Computed values

an O vacancy near the interface of HfO2/SiO2 on Si0.75Ge0.25(001) strained to Si, 2.5 Å into the amorphous SiO2 from interface 1, the upper (001) face of Si0.75Ge0.25 against SiO2, at a site bonded to 2 Si by r²SCAN (remark: one site in one model; shallow levels aren't counted) → charge state with the lowest formation energy at every Fermi level in the Si<sub>0.75</sub>Ge<sub>0.25</sub> gap 0.00 e
B on Si's site near the interface of pseudomorphic Si0.75Ge0.25 on Si(001), Si<sub>0.75</sub>Ge<sub>0.25</sub> side of interface 1, depth 2.1 Å, 4 Si first neighbours by HSE06 (remark: one site in one model; shallow levels aren't counted) → charge state with the lowest formation energy at every Fermi level in the Si<sub>0.75</sub>Ge<sub>0.25</sub> gap -1 e